formula & space group & functional & average volume per atom [Å³/atom] \\
\hline
Ca2EuPb4 & Immm, No. 71 & r²SCAN & 33.4 \\
As3Co2Cu2Lu2P & C2, No. 5 & r²SCAN & 15.3 \\
Nb4PdPt5 & Cmmm & r²SCAN & 16.0 \\
Ag5Au4In & C2/m, No. 12 & r²SCAN & 17.8 \\
WIrRh3Ni3 & P-4m2 & PBEsol & 12.7 \\
LaH2Cl & R-3m & HSE06+D3 & 17.4 \\
PtTa & P4/mmm, No. 123 & PBEsol & 15.9 \\
Cd2HgSSe2 & P3m1, No. 156 & LDA & 26.7 \\